ordered Si₀.₂₅Ge₀.₇₅O₂ (C2, #5) was studied in LDA (remark: doubtful: it includes the strain energy of another functional's geometry), where its E_mix (ref. SiO₂ and GeO₂, both P41212) equals 6.668 meV/atom.
Si3GeO8 (C2) was studied in PBE+D3 (remark: doubtful: it includes the strain energy of another functional's geometry), where its E_mix (ref. SiO₂ and GeO₂, both P41212) equals 3.989 meV/atom.
ordered Si₀.₅Ge₀.₅O₂ (C222₁, #20) was studied in PBE (remark: doubtful: it includes the strain energy of another functional's geometry), where its E_mix (ref. SiO₂ and GeO₂, both P41212) equals 15.68 meV/atom.